DFT results

1. gaseous Mo(iPr)F4, name: tetrafluoro(isopropyl)molybdenum: ωB97M-V//ωB97X-D3(BJ) (remark: not checked against measurements) adiabatic electron affinity 2.76 eV
2. InGaZnO$_{4}$ with an amorphous structure, Ga atom (bonded to 4 O at 1.83 to 1.85 Å), defect-free, quenched sample 2: LAK on r2SCAN geometries (remark: such values missed their lab check; a learned potential made the glass) ⁷¹Ga quadrupolar coupling constant C_Q -11.5 MHz
3. OH-terminated amorphous SiO$_{2}$ (4.1 OH nm⁻²), reaction O-H* + Mo(cht)(CO)3 → O-Mo(CO)3(cht·H)* (Mo(cht)(CO)3 = tricarbonyl(cycloheptatriene)molybdenum) at a full inhibitor layer of (dimethylamino)trimethylsilane (bound by SiMe3(NMe2) + H* → SiC3H9* + C2H7N; 2.8 per nm²), less one molecule per cell,, 1.45 nm² cell, gas at 10 Pa: transition-state theory on ωB97M-V//r2SCAN+rVV10 (remark: not checked against measurements; from a constrained structure, not a true saddle; one patch of a glass that a learned potential made; the slab has a lower form; with estimated vibrations) Arrhenius activation energy of the reaction from the adsorbed state at 250 °C 1.43 eV, common logarithm of the forward reaction rate coefficient (per second, from the adsorbed state) at 250 °C -1.2, common logarithm of the rate coefficient for the reverse process (per second) at 250 °C 2.6, log10 of the site-normalized forward reaction rate in s⁻¹ at 250 °C, treating the reaction as irreversible -8.2
4. adsorbed C atom on the Ir(100) surface, 1.7 C atoms/nm², most stable site: rev-vdW-DF2 (remark: the real surface reconstructs, unlike this one) maximum host-atom displacement Δr$_{max}$ 0.09 Å, E$_{strain}$(host) 0.28 eV
5. cubic carbon (Fd$\bar{3}$m, cubic), knocked-on carbon atom, bonded to 4 C, 184-atom cell at 0 K, kicked about 3° off [111], 3° from pointing at a bonded neighbour, on a line that passes 0.1 Å from the C atom 1.5 Å ahead: r2SCAN molecular dynamics (remark: not checked against measurements) displacement threshold energy E$_{d}$ for creating a stable defect of any kind 34.2 eV, displacement threshold T$_{d}$ for generating any Frenkel pair 34.2 eV
6. CH$_{3}$C(CH$_{2}$)N adsorbed on the Mo (321) facet: optB88-vdW//rev-vdW-DF2 (remark: the same calculation in rev-vdW-DF2 missed its lab check) ΔE$_{f}$ (vs. CH$_{4}$(g), NH$_{3}$(g), H$_{2}$(g)) 0.82 eV
7. non-crystalline In–Ga–Zn oxide with [In]:[Ga]:[Zn] = 2:1:2, O atom (bonded to 1 Ga and 2 Zn; 4.00 Å from the defect) at an O vacancy (charge +2; the missing O was bonded to 3 In; nearest metals In at 2.2 Å, In at 2.9 Å, In at 3.0 Å, Zn at 3.1 Å and Ga at 3.6 Å): r2SCAN meta-GGA (remark: not checked against measurements; a learned potential made the glass; without the cell's charged background, about 0.2 eV higher per unit of positive charge; with the core hole its sign may differ) O 1s binding energy shift in the initial-state approximation, relative to the O mean in the pristine film -0.02 eV, ΔE$_{B}$(O 1s, initial state) with respect to the same site in the defect-free cell -0.03 eV
8. tetragonal In3 Zr1 (I4/mmm, tetragonal), r2SCAN structure: r2SCAN + SOC + Boltzmann transport with a constant mean free path (remark: the same calculation in r2SCAN missed its lab check; so anisotropic that a polycrystal's value can lie far from the mean) 1/(e·abs(mean R$_{H}$)) at 295 K 5.41 ×10²² cm⁻³, μ$_{H}$/λ at 295 K (mean free path λ in nm) 0.506 cm² V⁻¹ s⁻¹
9. aqueous-phase hydrolysis of the Si-O linkage by H$_{3}$O⁺ in the SiF$_{3}$-OSi(OH)$_{2}$F cluster representing SiO$_{2}$, 3 further explicit waters, etchant at 1 mol/L, associative path: LC-ωPBE-D3(BJ)/SMD//B3LYP-D4 (remark: this method missed its lab check; probably too high, as the hydronium must stay beside the bond) Gibbs free energy of association of the separated reactants into the reactant complex at 25 °C 34.5 kJ/mol, Gibbs free energy difference ΔG at 25 °C of transition state 1 (Si-O formation accompanied by H transfer) with respect to the sum of the isolated reactants 57.3 kJ/mol, Gibbs free energy at 25 °C of adduct intermediate Int1 referenced to the infinitely separated reactants 40.3 kJ/mol, free energy at 25 °C of the second activated complex (2 hydrogen transfers) relative to the sum of the individual reactant free energies 55.1 kJ/mol, G$_{rel}$ of intermediate 2 (adduct, 25 °C, reference: reactants at infinite separation) 54.8 kJ/mol, Gibbs free energy change for forming the third intermediate (adduct) from the isolated reactants at 25 °C 66.4 kJ/mol
10. gas-phase dissociation RhCp(N2) → Rh(N2) + Cp: B2GP-PLYP-D3(BJ)//ωB97X-D3(BJ) (remark: not checked against measurements; a ground state's spin is unsure) bond dissociation energy at 0 K 3.16 eV
11. hexagonal ruthenium (P6$_{3}$/mmc, hexagonal), freestanding 0.7 nm (10$\bar{1}$0) film, 6 atomic layers, both faces Ru-terminated and cut 0.78 Å above the next layer, with 8.7 Cl atoms/nm² adsorbed in an ordered layer on the top face, 300 K, current along [0001]: RPBE on rescaled r2SCAN geometries (remark: not checked against measurements; functionals differ widely on its moments; the adsorbed atoms are so close that they probably repel and overlap) ballistic Landauer conductance per unit width at μ − E$_{F}$ = -0.2 eV 9.18 G₀/nm, ballistic Landauer conductance per unit width at μ − E$_{F}$ = -0.1 eV 10.4 G₀/nm, ballistic Landauer conductance per unit width at μ − E$_{F}$ = +0.1 eV 7.56 G₀/nm, ballistic Landauer conductance per unit width at μ − E$_{F}$ = +0.2 eV 8.52 G₀/nm
12. non-crystalline In–Ga–Zn oxide with [In]:[Ga]:[Zn] = 2:2:1, In atom (bonded to 6 O at 2.09 to 2.30 Å), defect-free, quenched sample 3: r2SCAN with semicore states (remark: such values missed their lab check, which had only other elements; a learned potential made the glass) quadrupole coupling constant C_Q of ¹¹⁵In -151 MHz
13. amorphous SiO_x (x = 1.75) in a supercell of composition Si$_{40}$O$_{70}$, reaction Si-O + H2O → Si-OH + H-O of one molecule with one Si-O bond, at one 1.62 Å bond picked as typical, with the attacked Si bonded to 4 O, and the leaving O to 2 Si at an angle of 125° to the bond: r2SCAN on r2SCAN+rVV10 geometries (remark: barely checked against measurements; the glass is a bond-switching model; probably about 0.2 eV too low, to judge by coupled cluster on molecules; the highest of 2 saddles) energy of the transition state with respect to the separated reactants (free molecule and glass) 1.36 eV, barrier height from the molecule's lowest-energy configuration adjacent to the bond 1.66 eV
14. monoclinic gallium oxide, complex formed by hydrogen at an interstitial site and a substitutional nitrogen impurity at the oxygen site, charge +1, spin 1/2, on the O site with 3 Ga at a mean 1.87 Å, about C1 symmetry, nucleus: Ga with 3 O at 1.80 to 1.94 Å and 1 N at 1.87 Å, 1.87 Å from the atom with the most spin: HSE06 hybrid DFT (remark: this charge is never the stable one; the isotropic part lacks core polarization) isotropic hf interaction constant a of ⁶⁹Ga -139 MHz, anisotropic part (A∥ − a$_{iso}$)/2 of the ⁶⁹Ga hyperfine interaction 3.02 MHz
15. (001)-oriented polar orthorhombic Hf$_{0.5}$Zr$_{0.5}$O$_{2}$ (space group Pca2_1) between short-circuited nitrogen-terminated MoN(0001) electrodes, 8 cation planes thick, ordered alloy, NiAs-type MoN strained to fit the film, abrupt single-domain model, polarization counted from cubic fluorite: self-consistent HSE06 on r2SCAN+rVV10 geometries (remark: not checked against measurements; the electrode is strained by up to 8.1%; an electrode reconstructed; a hybrid is unreliable in the metal) normal component of the electric field within the film (negative if directed against the polarisation) 2.3 MV/cm
16. I_Si in NiSi(010) (Ni/Si-terminated, site depth 3.3 Å), axes b < a < c: RPBE on rescaled rev-vdW-DF2 geometries (remark: the same calculation in rev-vdW-DF2 missed its lab check on pure metals) I_Si defect formation energy with chemical potentials fixed by gas-phase HI minus ½ H$_{2}$ for I and the elemental solid for Si 3.94 eV, segregation energy E$_{seg}$ with respect to the same type of site at a depth of 5.0 Å (negative if this site is favoured) -0.10 eV
17. TiN (Fm-3m), interstitial F, most stable site, F next to 4 Ti and 4 N, F taken from HF with release of H2: PBEsol on rescaled r2SCAN geometries (remark: not checked against measurements) E$_{sol}$ (no ZPE) 5.55 eV, impurity solution energy after r2SCAN zero-point correction 5.54 eV
18. amorphous ZrO$_{2}$ film on amorphous Al$_{2}$O$_{3}$, O atom (bonded to 3 Zr at 2.08 to 2.31 Å; 5.2 Å from the defect's centre; 4.5 Å into the amorphous ZrO2 from the interface) at an O vacancy (charge +1; spin moment 1 μB; 1.7 Å into the amorphous ZrO2 from the interface) in a stack: PBEsol ΔSCF on HSE06 geometries (remark: atoms' shifts narrowly missed their lab check; one small model of the interface; includes a wider rearrangement of the stack; the carrier is trapped on other atoms nearby) O 1s ΔBE (initial-state part, ref. mean BE inside a-ZrO$_{2}$ without the defect) 0.29 eV, O 1s final-state shift, referenced to the mean peak position in the interior of the pristine amorphous ZrO$_{2}$ -0.08 eV
19. a-Ga-Zn-O (cation ratio Ga:Zn = 1:2), Ga atom (with a share of the trapped electrons; neighbours O at 1.91, 1.98, 2.05 and 2.27 Å; nearest metal Ga at 2.56 Å; 1.57 Å from the defect) at an O vacancy (charge 0; the missing O was bonded to 2 Ga and 1 Zn; nearest metals Ga at 1.6 Å, Ga at 1.6 Å, Zn at 2.9 Å, Zn at 3.4 Å and Zn at 3.4 Å): r2SCAN meta-GGA (remark: a learned potential made the glass; includes a lasting rearrangement of the glass) change in atomic-sphere s occupancy Δn$_{s}$ (same atom, with the defect minus without) 0.07
20. diamond cubic silicon, scandium at an interstitial site, charge +2, spin 1/2, about C3v symmetry: PBEsol on HSE06 geometries sum of Sc atomic spin populations 0.21 electrons, sum of Si atomic spin populations 0.79 electrons
21. clean Cu(111), reaction Mo(NtBu)2(NMe2)2 → Mo(NtBu)2(NMe2)* + NMe2* (Mo(NtBu)2(NMe2)2 = bis(tert-butylimido)bis(dimethylamido)molybdenum), 1.48 nm² cell, gas at 10 Pa: transition-state theory on rev-vdW-DF2//r2SCAN+rVV10 (remark: this method missed its lab check on sticking probabilities) Arrhenius activation energy of the reaction from the adsorbed state at 250 °C 0.77 eV, common logarithm of the forward reaction rate coefficient (per second, from the adsorbed state) at 250 °C 6.4, common logarithm of the rate coefficient for the reverse process (per second) at 250 °C 1.2, log10 of the site-normalized forward reaction rate in s⁻¹ at 250 °C, treating the reaction as irreversible -0.8
22. α-ThSi2-type lanthanum disilicide, r2SCAN structure: HSE06 hybrid DFT ballistic-limit conductance per cross-sectional area, current crossing the (001) plane 0.460 ×10¹⁵ S/m², ballistic-limit conductance per cross-sectional area, current crossing the (100) plane 0.526 ×10¹⁵ S/m², ballistic-limit conductance per cross-sectional area, current crossing the (110) plane 0.538 ×10¹⁵ S/m², ballistic-limit conductance per cross-sectional area, current crossing the (101) plane 0.514 ×10¹⁵ S/m², ballistic-limit conductance per cross-sectional area, current crossing the (111) plane 0.534 ×10¹⁵ S/m²
23. an α-In2Se3-type monolayer of Ga2S3, at +2% biaxial strain, in a form with sixfold metals and the middle anion moved along a lattice vector, on the polar form's lattice: r2SCAN meta-GGA (remark: not checked against measurements) energy relative to the polar form 32.25 meV per 5-atom cell
24. atomic H overlayer on the Co-Si co-terminated (100) face of CoSi, 1.17 nm² cell: r2SCAN+rVV10//rev-vdW-DF2 (remark: not checked against measurements; the slab's lower magnetic state isn't used) average formation energy per adsorbate at a coverage of 20.5 nm⁻², relative to gas-phase H$_{2}$ -0.22 eV
25. an isolated pair of neutral Ni and In atoms, lowest electronic state found, positive if the In end is positive: scalar-relativistic r2SCAN net electric dipole at a pair distance of 0.7 Å 0.28 D, net electric dipole at a pair distance of 0.8 Å -0.47 D, net electric dipole at a pair distance of 0.9 Å -0.10 D, net electric dipole at a pair distance of 1 Å -0.45 D, net electric dipole at a pair distance of 1.1 Å -1.00 D, net electric dipole at a pair distance of 1.2 Å -1.00 D
26. bare NiAl (110) substrate, surface Al atom (bonded to 8 Ni and 5 Al, and to N of the adsorbate; 2.0 Å below the adsorbate-free surface's top heavy atom) beside reacted NF3 (split into N (on Al and Ni) and 3 × F (on Al)), coverage 1.08 per nm²: PBEsol ΔSCF on r2SCAN+rVV10 geometries (remark: its lab check passed, but had no case like this; other products may be lower) Al 2p3/2 binding energy shift relative to the substrate peak 0.32 eV
27. gas-phase DEA pathway of ZrO(OH) with ZrO⁻ as the ionic fragment and OH as the neutral fragment: r2SCAN-D4//ωB97X-D3(BJ) (remark: not checked against measurements) thermochemical threshold E$_{th}$(0 K) 4.09 eV
28. one F atom replacing one O atom in amorphous Ga-Zn oxide (Ga:Zn atomic ratio 5:1), at an O site originally bonded to Ga at 1.80 Å, Ga at 1.83 Å, Zn at 2.03 Å: r2SCAN meta-GGA (remark: a learned potential made the glass; not checked against measurements; one site in one model) reaction energy ΔE for V_O (charge 0) + ½F$_{2}$ → filled site (charge +1) with E$_{F}$ at the conduction band minimum (negative if favourable) -3.66 eV, reaction energy ΔE for V_O (charge +2) + ½F$_{2}$ → filled site (charge +1) with E$_{F}$ at the conduction band minimum (negative if favourable) -5.03 eV
29. an isolated pair of neutral C and Bi atoms, lowest electronic state found, relative to the separate atoms: scalar-relativistic Hartree-Fock (remark: not checked against measurements) interatomic potential at 0.2 Å 7902.2 eV, interatomic potential at 0.25 Å 4940.4 eV, interatomic potential at 0.3 Å 3242.1 eV, interatomic potential at 0.35 Å 2200.6 eV, interatomic potential at 0.4 Å 1550.1 eV, interatomic potential at 0.45 Å 1125.8 eV
30. H_i in a-In-Ga-Zn-O (In:Ga:Zn = 1:3:6), 154-atom sample no. 2, Fermi level at the conduction band minimum, against ½H2: HSE06 hybrid DFT (remark: a learned potential made the glass; not checked against measurements) minimum formation energy among the sites for charge +1 -0.87 eV, E$_{form}$ at the most stable site (q = -1, hydride only for q = -1) 0.40 eV, most-stable-site formation energy (charge -1, OH plus two adjacent trapped electrons) -0.06 eV
31. reactant complex of the gas-phase protolysis Co(tmeda)Cl2 + CH3OH → Co(tmeda)(CH3O)Cl + HCl, quartet; tmeda: tetramethylethylenediamine: ωB97X-D3(BJ) H–Cl distance (bond formed in the reaction) 2.26 Å, bond order (Mayer) of the H–Cl bond formed on going from reactants to products 0.09
32. polar Pca2₁ Hf$_{0.5}$Zr$_{0.5}$O$_{2}$ with cation-site fractions of 3.12% Ge and 3.12% Ti, stress-free, one quasi-random Hf15Zr15GeTiO64 cell: r2SCAN+rVV10 tr(ε^S)/3 (static, relative) 25.0, static dielectric tensor component ε$_{11}$ at fixed strain, with 1 along the long axis a 20.7, clamped static relative permittivity along b 27.4, static dielectric tensor component ε$_{33}$ at fixed strain, with 3 along the polar axis c 27.0